First-principles data

compound  case  theory  remark  energy change from the stoichiometric interface (relative to O2 and F2 at 0 K, uncorrected) [eV per O replaced]
Ru/o-Hf₀.₅Zr₀.₅O₂/Ru stack in short circuit ((111)-oriented Pca2_1 film, (0001)-oriented metal)  6 cation planes thick, ordered alloy, hcp Ru strained to fit the film, abrupt single-domain model, polarization counted from cubic fluorite, with 1/2 O removed and 1/2 F added for each outermost cation at its top interface, polarized toward the top interface  r²SCAN+rVV10  not checked against measurements; includes any change in the interface's reconstruction  -0.24